Computed values

Formula & Space group & Functional & Magnetic moment per atom [μB per atom] \\
\hline
tetragonal FeSrO$_4$ & No. 88 & r²SCAN & 0.0 \\
tetragonal Cr$_2$WSi$_6$ & No. 139 & r²SCAN & 0.0 \\
tetragonal OsSrSi & No. 129 & r2SCAN+rVV10 & 0.0 \\
monoclinic CdBiO$_2$Cl & No. 11 & PBE & 0.0 \\
trigonal Pb$_5$TlMg$_{13}$ & No. 156 & r²SCAN & 0.0 \\
orthorhombic RhNi$_4$SrSb$_3$ & No. 38 & r²SCAN & 0.0 \\
tetragonal AlMnMgH$_6$ & No. 129 & r²SCAN & 0.0 \\
orthorhombic CuMn & No. 62 & r²SCAN & 0.0 \\
LiMn4O5 & P2 & r2SCAN+U & 0.0 \\
TlMnO4 & Pnma & r2SCAN+U & 0.0 \\
trigonal BiNaO$_2$ & No. 164 & r²SCAN & 0.0 \\
orthorhombic Ba$_2$SbCl$_3$ & No. 62 & HSEsol & 0.0 \\
monoclinic Fe$_2$Co$_3$Ca$_2$O$_{10}$ & No. 5 & r²SCAN & 0.2 \\
monoclinic K$_{35}$F$_{39}$ & No. 10 & r²SCAN & 0.0 \\
tetragonal Au$_2$LaGe$_2$ & No. 139 & r²SCAN & 0.0 \\
tetragonal RaNaSF & No. 129 & r²SCAN & 0.0 \\